{"compound": "Zr0.55Ta0.21Al0.17Lu0.07Ox glass", "method": "DFT-r2SCAN", "remark": "a learned potential made the glass", "ε(0)": 20.7}
{"compound": "amorphous Si71Al29 oxynitride with 51% N", "method": "r2SCAN+rVV10", "remark": "a learned potential made the glass", "volumetric mass density [g/cc]": 2.820, "tensile modulus [GPa]": 164, "average cation coordination": 4.03, "average bond length [Å]": 1.736, "E_form [eV/atom]": -1.99}
{"compound": "hafnium aluminum zirconium oxynitride glass (Hf0.71Al0.19Zr0.1O1.248N0.438)", "method": "DFT-r2SCAN", "remark": "a learned potential made the glass", "ε(0)": 21.3}
{"compound": "Sn0.46In0.27Hf0.16Ga0.11Ox glass", "method": "r2SCAN+rVV10", "remark": "a learned potential made the glass", "volumetric mass density [g/cc]": 6.993, "tensile modulus [GPa]": 125, "average cation coordination": 5.85, "average bond length [Å]": 2.088, "E_form [eV/atom]": -2.11}
{"compound": "Al0.66Hf0.23Zr0.11Ox glass", "method": "r2SCAN+rVV10", "remark": "a learned potential made the glass", "volumetric mass density [g/cc]": 5.124, "tensile modulus [GPa]": 146, "average cation coordination": 5.16, "average bond length [Å]": 1.934, "E_form [eV/atom]": -3.39}
{"compound": "glassy Ti0.55Nb0.35Co0.1", "method": "DFT-r2SCAN", "remark": "a learned potential made the glass", "volumetric mass density [g/cc]": 6.378, "average coordination number": 12.6, "average bond length [Å]": 2.903, "E_form [eV/atom]": 0.0817}
{"compound": "As0.42Te0.34Ge0.24 glass", "method": "DFT-r2SCAN", "remark": "a learned potential made the glass", "ε(0)": 21.4}
{"compound": "amorphous Sn57In20Si14Zn9 oxide", "method": "DFT-r2SCAN", "remark": "a learned potential made the glass", "ε(0)": 13.0}